Computed values

| formula | system | method | remark | result |
|---|---|---|---|---|
| amorphous indium gallium zinc oxide with an atomic ratio of In:Ga:Zn = 5:1:6 | Zn atom (bonded to 4 O at 1.95 to 2.05 Å), defect-free quenched configuration #1 | HSE06 on r2SCAN geometries | such values missed their lab check; a learned potential made the glass | ⁶⁷Zn quadrupolar coupling constant C_Q 21.5 MHz |
| amorphous indium gallium zinc oxide with an atomic ratio of In:Ga:Zn = 5:1:3 | Zn atom (bonded to 3 O; to 4 O without the defect; 3.40 Å from the defect) at interstitial H (charge -1; as a hydroxyl; nearest metals In at 2.5 Å, In at 2.6 Å, In at 2.6 Å, In at 2.7 Å and Zn at 3.4 Å) | r2SCAN | such values missed their lab check; a learned potential made the glass; it may ionize in a larger cell; metals trap two of the electrons, and in HSE06 such forms are almost never as stable as charge +1; includes a lasting rearrangement of the glass | ⁶⁷Zn quadrupolar coupling constant C_Q -16.1 MHz; EFG asymmetry parameter η 0.24 |
| non-crystalline InGaZnO4 formed by cooling at 3 kelvin per picosecond | Zn atom (bonded to 4 O; 3.49 Å from the defect) at an O vacancy holding one H (charge +1; as H on metal; the missing O was bonded to 2 Ga and 1 Zn; nearest metals Ga at 1.7 Å, Zn at 1.8 Å, Ga at 2.1 Å, Zn at 3.6 Å and In at 3.6 Å) | r2SCAN | such values missed their lab check; a learned potential made the glass; includes a lasting rearrangement of the glass | ⁶⁷Zn quadrupolar coupling constant C_Q 26.8 MHz; EFG asymmetry parameter η 0.43 |
| amorphous In-Zn-O with In:Zn = 1:3 | Zn atom (bonded to 5 O; to 4 O without the defect; 2.30 Å from the defect) at interstitial H (charge -1; as a hydroxyl; nearest metals Zn at 2.3 Å, Zn at 2.5 Å, Zn at 2.6 Å, In at 2.7 Å and Zn at 3.0 Å) | LAK on r2SCAN geometries | such values missed their lab check; a learned potential made the glass; it may ionize in a larger cell; metals trap two of the electrons, and in HSE06 such forms are almost never as stable as charge +1 | ⁶⁷Zn quadrupolar coupling constant C_Q 18.9 MHz |
| amorphous In-Zn-O with In:Zn = 1:1 | Zn atom (bonded to 4 O at 1.94 to 2.07 Å), defect-free quenched configuration #4 | r2SCAN with semicore states | such values missed their lab check; a learned potential made the glass | ⁶⁷Zn quadrupolar coupling constant C_Q 13.8 MHz |
| amorphous In-Ga-Zn oxide (In:Ga:Zn = 1:1:4) | Zn atom (bonded to 3 O; to 4 O without the defect; 2.36 Å from the defect) at an O vacancy holding one H (charge -1; as H on metal; the missing O was bonded to 1 Ga and 3 Zn; nearest metals Ga at 1.7 Å, Zn at 2.0 Å, Zn at 2.5 Å, Zn at 2.6 Å and Zn at 3.3 Å) | HSE06 on r2SCAN geometries | such values missed their lab check; a learned potential made the glass; it may ionize in a larger cell; metals trap two of the electrons, and in HSE06 such forms are almost never as stable as charge +1; includes a lasting rearrangement of the glass | ⁶⁷Zn quadrupolar coupling constant C_Q 38.6 MHz |
| amorphous Ga-Zn-O with Ga:Zn = 1:5 | Zn atom (bonded to 4 O; 3.30 Å from the defect) at interstitial H (charge -1; as a hydroxyl; nearest metals Zn at 2.4 Å, Zn at 2.4 Å, Zn at 2.6 Å, Zn at 2.6 Å and Zn at 3.3 Å) | r2SCAN | such values missed their lab check; a learned potential made the glass; it may ionize in a larger cell; metals trap two of the electrons, and in HSE06 such forms are almost never as stable as charge +1; includes a lasting rearrangement of the glass | ⁶⁷Zn quadrupolar coupling constant C_Q 24.1 MHz; EFG asymmetry parameter η 0.26 |
| amorphous indium gallium zinc oxide with an atomic ratio of In:Ga:Zn = 1:1:2 | Zn atom (bonded to 3 O; 3.09 Å from the defect) at an O vacancy holding one H (charge -1; as H on metal; the missing O was bonded to 1 In, 1 Ga and 2 Zn; nearest metals Zn at 2.1 Å, In at 2.3 Å, Zn at 2.3 Å, Ga at 2.5 Å and Ga at 3.4 Å) | HSE06 on r2SCAN geometries | such values missed their lab check; a learned potential made the glass; metals trap two of the electrons, and in HSE06 such forms are almost never as stable as charge +1; includes a lasting rearrangement of the glass | ⁶⁷Zn quadrupolar coupling constant C_Q 53.8 MHz |
| amorphous In-Zn-O with In:Zn = 1:5 | Zn atom (bonded to 3 O; to 4 O without the defect; 2.65 Å from the defect) at an O vacancy (charge +2; the missing O was bonded to 4 Zn; nearest metals Zn at 2.1 Å, Zn at 2.5 Å, Zn at 2.6 Å, Zn at 2.7 Å and Zn at 3.7 Å) | LAK on r2SCAN geometries | such values missed their lab check; a learned potential made the glass; includes a lasting rearrangement of the glass | ⁶⁷Zn quadrupolar coupling constant C_Q 49.8 MHz |
| amorphous indium gallium zinc oxide with an atomic ratio of In:Ga:Zn = 1:3:6 | Zn atom (bonded to 4 O; 3.87 Å from the defect) at interstitial H (charge -1; as H on metal; nearest metals Zn at 1.6 Å, Zn at 1.7 Å, Ga at 2.3 Å, Zn at 2.9 Å and Zn at 3.0 Å) | LAK on r2SCAN geometries | such values missed their lab check; a learned potential made the glass; usually not the lowest form at this charge | ⁶⁷Zn quadrupolar coupling constant C_Q 19.5 MHz |
| amorphous indium gallium zinc oxide with an atomic ratio of In:Ga:Zn = 3:1:2 | Zn atom (bonded to 4 O at 1.96 to 2.10 Å), defect-free quenched configuration #4 | r2SCAN | such values missed their lab check; a learned potential made the glass | ⁶⁷Zn quadrupolar coupling constant C_Q -22.4 MHz; EFG asymmetry parameter η 0.74 |
| amorphous indium gallium zinc oxide with an atomic ratio of In:Ga:Zn = 2:1:3 | Zn atom (bonded to 5 O at 1.91 to 2.45 Å), defect-free quenched configuration #2 | r2SCAN with semicore states | such values missed their lab check; a learned potential made the glass | ⁶⁷Zn quadrupolar coupling constant C_Q -24.0 MHz |
| amorphous Ga-Zn-O with Ga:Zn = 1:2 | Zn atom (bonded to 4 O at 1.95 to 2.02 Å), defect-free quenched configuration #2 | LAK on r2SCAN geometries | such values missed their lab check; a learned potential made the glass | ⁶⁷Zn quadrupolar coupling constant C_Q 7.2 MHz |
| amorphous indium gallium zinc oxide with an atomic ratio of In:Ga:Zn = 3:1:1 | Zn atom (neighbours O at 1.95, 1.99 and 2.03 Å; H at 1.63 Å; nearest metal Zn at 2.79 Å; 1.63 Å from the defect) at interstitial H (charge -1; as H on metal; nearest metals Zn at 1.6 Å, Zn at 1.7 Å, In at 2.6 Å, In at 2.7 Å and In at 3.5 Å) | r2SCAN | such values missed their lab check; a learned potential made the glass; usually not the lowest form at this charge; includes a lasting rearrangement of the glass; the sign means little, as η is near 1 | ⁶⁷Zn quadrupolar coupling constant C_Q 13.2 MHz; EFG asymmetry parameter η 0.90 |